DFT results

Task: estimate the r²SCAN+rVV10 result for AlCuInNaTe4 [I-4].
Answer: net moment 0.00 μB per atom

Q: What does r²SCAN+U give for AlB2FeO6 [C2]?
A: The net moment is 0.00 μB per atom.

Q: What does r2SCAN give for LiCu2PSe4 [I-4]?
A: The net moment is 0.00 μB per atom.

Q: What does r2SCAN give for Ba2O5W [Cmc2_1]?
A: The net moment is 0.00 μB per atom.

Q: What does r2SCAN give for HfO7Ta2 [Pnna]?
A: The net moment is 0.00 μB per atom.

Q: What does r²SCAN+rVV10 give for INbO2 [Ama2]?
A: The net moment is 0.00 μB per atom.

Q: What does r2SCAN give for SnC2 [Pa-3]?
A: The net moment is 0.00 μB per atom.

Task: estimate the HSE06 result for ZrRh2Cd [Fm-3m].
Answer: net moment 0.00 μB per atom

Q: What does r2SCAN give for Al4Nb [Cmcm]?
A: The net moment is 0.00 μB per atom.

Task: estimate the r2SCAN result for cubic pyrochlore Ca2O7Ta2.
Answer: net moment 0.00 μB per atom

Q: What does r2SCAN give for Mo7N8 [P2/m]?
A: The net moment is 0.00 μB per atom.

Task: estimate the HSE06 result for Br4CsSc [P-1].
Answer: net moment 0.00 μB per atom